Simulation summary

Bi₃S₄ [R3̄m], sheet, 2 layers | DFT (LDA) | density of states within about 0.2 eV of the Fermi level 0.316 states/eV per atom
SrAu3Sn2 [C2/m], (100) surface, 8.3 Å film | DFT-HSE06 (remark: doubtful) | density of states within about 0.2 eV of the Fermi level 0.220 states/eV per atom
Hf₂CN [I4₁/amd] | DFT-HSE06 | density of states within about 0.2 eV of the Fermi level 0.175 states/eV per atom
Ti4In [Immm], (010) surface, 7.8 Å film | BLYP | density of states within about 0.2 eV of the Fermi level 1.870 states/eV per atom
BaMg [P4/mmm], (110) surface, 12.2 Å film | DFT (LDA) | density of states within about 0.2 eV of the Fermi level 0.860 states/eV per atom
NaCl-type ScSe, (110) surface, 9.5 Å film | DFT-r2SCAN | density of states within about 0.2 eV of the Fermi level 0.720 states/eV per atom
PtAg₂Cu₄ [R3m], (112̄0) surface, 6.8 Å film | HISS | density of states within about 0.2 eV of the Fermi level 0.298 states/eV per atom
CaMg3Zn [P21/m], (010) surface, 8.5 Å film | DFT (LDA) (remark: doubtful) | density of states within about 0.2 eV of the Fermi level 0.507 states/eV per atom